Simulation summary

rearranged bare-surface C54-TiSi2(001) with 5.1 O atoms per nm² adsorbed, cell area 1.57 nm²
functional: r2SCAN+rVV10
remark: a rebuilt layer, which a real surface needn't reach; from a provisional projection
mean ICOHP of the intact back bonds to Si, Ti before the modification (surface Ti bonded to 1 O of the added atoms): -1.75 eV
mean ICOHP of the intact back bonds to Si, Ti after the modification (surface Ti bonded to 1 O of the added atoms): -1.59 eV